DFT results

rev-vdW-DF2 run on CH₃C(C)O(a) → CH₃CO(a) + C(a) on the ruthenium (0001) surface (remark: not checked against measurements) finished: reaction energy (each species adsorbed separately) = -0.09 eV
transition-state theory on ωB97M-V//r²SCAN+rVV10 run on a-SiO₂ with a surface OH coverage of 4.1 per nm², reaction O-H* + Ru(EtCp)(dmpd) → O-Ru(EtCp)* + Hdmpd (Ru(EtCp)(dmpd) = (2,4-dimethylpentadienyl)(ethylcyclopentadienyl)ruthenium) at a full inhibitor layer of bis(dimethylamino)dimethylsilane (bound by SiMe2(NMe2)2 + H* → SiC4H12N* + C2H7N; 2.1 per nm²), 1.45 nm² cell, gas at 10 Pa (remark: not checked against measurements; one patch of a glass that a learned potential made; the slab has a lower form; with estimated vibrations) finished: Arrhenius activation energy of the reaction from the adsorbed state (250 °C) = 1.24 eV, log10 of the rate constant of the reaction from the adsorbed state in s⁻¹ (250 °C) = 1.5, log10 of the reverse rate constant in s⁻¹ (250 °C) = 9.7, Arrhenius activation energy of desorption of the gaseous product (250 °C) = 1.44 eV, log10 of the rate constant of desorption of the gaseous product in s⁻¹ (250 °C) = 5.8, log10 of the reaction probability per collision (250 °C) = -13.5
r²SCAN run on amorphous InGaZnO₄ cooled from the melt at 270 K/ps, O atom (bonded to 3 In and 1 Zn; 3.98 Å from the defect) at interstitial H (charge +1; as a hydroxyl; nearest metals Zn at 2.5 Å, Ga at 2.6 Å, In at 2.6 Å, Zn at 2.9 Å and In at 3.1 Å) (remark: not checked against measurements; a learned potential made the glass; without the cell's charged background, about 0.2 eV higher per unit of positive charge; with the core hole its sign may differ) finished: initial-state O 1s binding-energy shift (relative to its element's mean in the defect-free film) = -0.08 eV, initial-state O 1s binding-energy shift (relative to the same atom without the defect) = -0.02 eV
ωB97M-V/SMD//B3LYP-D4 run on wet-etch step in which HF and H₃O⁺ in water jointly break the W-O bond of the WO₃ cluster model WO₂(OH)-OWO₂OH, 3 further explicit waters, etchant at 1 mol/L, its parts already together, a path on which the metal first binds the new group (remark: this method missed its lab check; the metal has fewer neighbors than in many solids, so may react far more easily than its film; the metal may hold too few waters; ωB97M-V's barriers on metals are below measured ones; forms with a further bridge, which can be much lower, were left out) finished: gas-phase electronic part of the Gibbs energy barrier at 25 °C = 4.8 kJ/mol, continuum solvation part of the Gibbs energy barrier at 25 °C = 48.0 kJ/mol, zero-point part of the Gibbs energy barrier at 25 °C = -2.9 kJ/mol, thermal enthalpy part of the Gibbs energy barrier at 25 °C = -0.7 kJ/mol, entropic (-TΔS) part of the Gibbs energy barrier at 25 °C = -0.2 kJ/mol